compound, system, theory, remark, shortest Ni-Si bond distance [Å], distance from Ni to its farthest bonded Si neighbor [Å], Ni(surface)-Cl(adsorbate) bond distance [Å]
bare Pnma-NiSi(010) (shortest cell edge along b), "surface Ni atom (bonded to 4 Si, and to Cl of the adsorbate; 0.1 Å above the adsorbate-free surface's top heavy atom) beside reacted AlMeCl2 (split into AlCl2 (on Ni and Si) and CH3 (on Si)), adsorbate coverage of 0.89 per nm²", r²SCAN+rVV10, "the thin slab distorts; the surface is metastable, as it has a lower form; other products may be lower", 2.21, 2.35, 2.41